DFT results

Q: What does DD-r2SCAN + one-dimensional multiphonon theory with HSE06 coupling give for a Mo interstitial defect in monoclinic HfO2 (net magnetization 1 μB (q = +3), 2 μB (q = +2), metastable geometry for q = +2) (remark: a lower electronic state was found; from an extrapolated curve; other routes probably dominate; such values missed their lab check badly, and real capture can be far faster)?
A: The direct multiphonon capture cross-section at 300 K (electron capture at charge +3) is 9.5e-21 cm².

Q: What does r2SCAN + one-dimensional multiphonon theory with HSE06 coupling give for an Ag interstitial defect in β-Si3N4 (net spin moment: 0 μB for charge +1, 1 μB for charge 0) (remark: from an extrapolated curve; other routes probably dominate; such values missed their lab check badly, and real capture can be far faster)?
A: The direct multiphonon capture cross-section at 300 K (electron capture at charge +1) is 4.8e-15 cm².

Task: estimate the HISS + one-dimensional multiphonon theory with HSE06 coupling result for a substitutional Si impurity at the Ga site neighboring an O vacancy defect in InGaZnO4 (P2/m, no. 10) (cation-ordered structure, O site coordinated by 2 Ga + 2 Zn, average distance 1.99 Å, total magnetic moment 1 μB for q = +2 and 0 μB for q = +1, metastable configuration for q = +2) (remark: one charge is never the lowest (negative U); the pair isn't bound at some charges; other routes probably dominate; depends on where the coupling is taken; such values missed their lab check badly, and real capture can be far faster).
Answer: direct multiphonon capture cross-section at 300 K (hole capture at charge +1) 1.2e-21 cm²

Q: What does HSE06 + one-dimensional multiphonon theory give for Mo on Ga's site in wurtzite GaN (P63mc) (net spin 0 μB at charge +3 and 1 μB at charge +2) (remark: other routes probably dominate; the repulsion is overstated; such values missed their lab check badly, and real capture can be far faster)?
A: The direct multiphonon capture cross-section at 300 K (hole capture at charge +2) is 3.5e-22 cm², the direct multiphonon capture cross-section at 150 K (hole capture at charge +2) is 1.8e-23 cm², the direct multiphonon capture cross-section at 450 K (hole capture at charge +2) is 1.4e-21 cm², the direct multiphonon capture coefficient at 300 K (hole capture at charge +2) is 3.5e-15 cm³/s and the activation energy of the capture cross-section near 300 K (hole capture at charge +2) is 0.10 eV.